reaction Al(CH3CH(CH2)CH3)(hfac)* → Al(CH3CH(CH2)CH3)* + hfac* on Al-terminated θ-CuAl2(001), hfac: hexafluoroacetylacetonate by harmonic transition-state theory on RPBE//rev-vdW-DF2 (remark: the barrier may be too low, as DFT didn't follow the whole path) → log10(kf/s⁻¹) at 200 °C 1.4, log10(kf/s⁻¹) at 300 °C 3.6, log10(kf/s⁻¹) at 400 °C 5.1
polar orthorhombic (Pca21) HfO2 with Si on 3.12% of the cation sites and Ti on 3.12% of the cation sites, stress-free, one quasi-random Hf30SiTiO64 cell, single domain, axis 1 the long one and 3 along the polarization as counted from fluorite by PBEsol (remark: not checked against measurements) → piezoelectric tensor component d33 -2.2 pm/V, piezoelectric tensor component d31 -7.8 pm/V, piezoelectric tensor component d32 -2.1 pm/V, piezoelectric tensor component d15 -9.3 pm/V, piezoelectric tensor component d24 12.1 pm/V, effective thin-film piezoelectric constant d33,f, clamped in plane, along c -4.53 pm/V
reaction Mo((CH3)3CN)* + O* → Mo(CH3C(CH2)(CH3)N)* + OH* on Mo(111) by rev-vdW-DF2 → TS C···H distance (bond cleavage) 1.48 Å, dTS(H-O), forming bond 1.24 Å, absolute value of the transition-state imaginary frequency, frozen slab 1439 cm-1, Bader charge on the adsorbate in the transition state (net) -1.74 e, ZPVE correction to the forward barrier height -0.16 eV
Ti5Si3 (P6_3/mcm), molybdenum on the titanium site, most stable of the symmetry-inequivalent sites by r2SCAN → μ(Mo) 0.0 μB, Ω_rel -1.6 Å³, closest Mo-Ti contact 2.54 Å, closest Mo-Si contact 2.61 Å
atomic H adsorbed on Ru(10-15) precovered with 2.4 (EtCp) per nm², 1.69 nm² cell by RPBE//rev-vdW-DF2 (remark: the same calculation in rev-vdW-DF2 missed its lab check on clean surfaces) → formation energy E_f with respect to gaseous H2 -0.32 eV
Li + K system (two neutral atoms in free space), lowest electronic state found, head-on collision, vs. center-of-mass energy by scalar-relativistic ωB97M-V (remark: not checked against measurements) → classical turning point at 1 eV 1.990 Å, classical turning point at 3 eV 1.625 Å, classical turning point at 10 eV 1.257 Å, classical turning point at 30 eV 0.964 Å, classical turning point at 100 eV 0.639 Å, classical turning point at 300 eV 0.4177 Å
amorphous In-Ga-Zn oxide (In:Ga:Zn = 2:1:1), O atom (neighbours Ga at 1.86 Å (which has 4 O), Ga at 1.93 Å (5 O), In at 2.20 Å (4 O); 3.37 Å from the defect) at an O vacancy (charge +1; the missing O was bonded to 2 In and 1 Ga; nearest metals In at 2.0 Å, In at 2.1 Å, Ga at 2.8 Å, Zn at 3.7 Å and Ga at 3.8 Å) by r2SCAN (remark: a learned potential made the glass; this form is never the stable one in HSE06) → integrated s spin density within the atom's PAW sphere 0.005 electrons, l = 1 projected spin population in the atom's PAW augmentation sphere 0.049 electrons
melt-quenched amorphous InGaZnO4 (quench rate 270 K/ps), Ga atom (bonded to 4 O at 1.81 to 1.90 Å), defect-free, melt-quenched sample 1 by HSE06 on r2SCAN geometries (remark: such values missed their lab check; a learned potential made the glass) → ⁷¹Ga quadrupole coupling C_Q (eQV_zz/h) 19.0 MHz
amorphous Si2N2O surface (NH2: 1.7 nm⁻², OH: 3.4 nm⁻², NH: 3.4 nm⁻²) with adsorbed HfCl4, adsorbed as the whole molecule, 0.85 per square nanometre by r2SCAN+rVV10 (remark: one small patch, and a learned potential made the glass; the surface is metastable, as it has a lower form) → E_def(surface) 0.80 eV, adsorbate contribution to the deformation energy 0.95 eV, interaction energy of the deformed adsorbate and surface -3.56 eV, nonlocal dispersion contribution to the adsorption energy -0.43 eV, change in zero-point energy upon adsorption 0.02 eV, largest harmonic wavenumber of the adsorbed species 362 cm-1
diamond cubic Si, oxygen in an interstitial position adjacent to platinum on a lattice site, charge +1, spin 1/2, about Cs symmetry, nucleus: Si with 4 Si at 2.35 to 2.36 Å, 5.84 Å from the atom with the most spin, mean of 2 alike by r2SCAN on HSE06 geometries (remark: probably depends on the cell's size; the isotropic part lacks core polarization) → isotropic hyperfine interaction with the ²⁹Si nucleus -11.2 MHz, ²⁹Si dipolar hyperfine coupling T (A∥ = a_iso + 2T) -3.13 MHz
gas-phase reaction W(NtBu)2H2 → W(NtBu)2H + H by ωB97M-V//PBE0-D3(BJ) (remark: not checked against measurements) → bond dissociation energy at 298 K (as an enthalpy) 338.9 kJ mol⁻¹, reaction Gibbs energy, ΔrG, at T = 298 K and p = 1 bar 302 kJ mol⁻¹, reaction Gibbs energy, ΔrG, at T = 500 K and p = 1 bar 276 kJ mol⁻¹, reaction Gibbs energy, ΔrG, at T = 700 K and p = 1 bar 250 kJ mol⁻¹
wurtzite ZnO, gold on the zinc site, orientationally averaged, 1×10²⁰ cm⁻³ defects in the -1 charge state, Au displaced from the lattice site on relaxation, without phonon–carrier scattering by r2SCAN + T-matrix and Boltzmann transport (remark: this method missed its lab check on dopants that give free carriers; the defect's scattering is probably a little low) → phonon thermal conductivity at 200 K 31.7 W/(m·K), phonon thermal conductivity at 400 K 18.4 W/(m·K), phonon thermal conductivity at 600 K 12.9 W/(m·K)